HfZr2S5Se (P3m1) was studied in DFT (r2SCAN) (remark: doubtful: it includes the strain energy of another functional's geometry), where its heat of formation equals -1.78 eV/atom.

Hf2ThO3I6 (Cm, #8) was studied in DFT-LDA, where its heat of formation equals -2.31 eV/atom.

Within DFT (PBEsol), SrCrO4 (strontium chromate) (I41/amd, #141) is found to have a heat of formation of -2.47 eV/atom. In experiments on SrCrO4 (monoclinic, P21/c), the formation enthalpy is -1435 kJ/mol.

YCuSnSe3 (Ama2, #40) was studied in DFT (r2SCAN), where its heat of formation equals -1.09 eV/atom.